DFT results

In2GaAl3N6 (Cm), -2.25% biaxial strain in the (001) plane, other dimensions held; GGA-PBE; calculated band gap 2.02 eV